First-principles data

At the r2SCAN+rVV10 level, the band of the O-H stretch of OH bonded to Hf and Ta (one mode per cell) at the reacting site after the step Ta-O-H* + HfCl4 → Ta-O-HfCl3* + HCl (earlier: TaCl5 binds at O-H and loses Cl as HCl, then H2O replaces the grafted group's Cl with OH, releasing HCl (four times)) on α-cristobalite SiO2(101) with 4.9 single silanols per nm² (1.6 nm² cell) (remark: the product may have lower forms) shows an average length of the bonds undergoing the stretching vibration of 0.961 Å and a longitudinal Cartesian force constant between the bonded atoms of 49.5 eV/Å². At the rev-vdW-DF2 level, the band of the antisymmetric C-H stretch of CH3 bonded to N (the lower in wavenumber of 2 such; 2 modes per cell) at the reacting site after the step N-Hf(NH2)(NMe2)2* + NH3 → N-Hf(NH2)2(NMe2)* + HNMe2 (earlier: Hf(NMe2)4 binds at N-H and loses NMe2 as HNMe2, then NH3 replaces the grafted group's NMe2 with NH2, releasing HNMe2) on (0001) surface of β-Si3N4 bearing 6.0 NH2 and 6.0 NH per square nanometer (in-plane cell area of 1.5 nm²) (remark: the product may have lower forms) shows an average length of the bonds undergoing the stretching vibration of 1.113 Å. At the rev-vdW-DF2 level, the band of the antisymmetric C-H stretch of CH3 bonded to Ga (4 modes per cell) at the reacting site after the step GaMe3 → GaMe2* + Me* on clean Ru(0001) surface (in-plane cell area of 1.0 nm²) (remark: the product may have lower forms) shows an average length of the bonds undergoing the stretching vibration of 1.101 Å.